DFT results

Calculations on C_O + H near the interface of amorphous SiO2 on amorphous InGaZnO4 (z = 1.2 Å into amorphous SiO2, with z = 0 at interface 1) with HSE06 (remark: one site in one model; a metastable level; its depth differs with its charge; this method missed its lab check) yield a +1/0 trap level above the valence band edge of amorphous InGaZnO4 of 2.22 eV.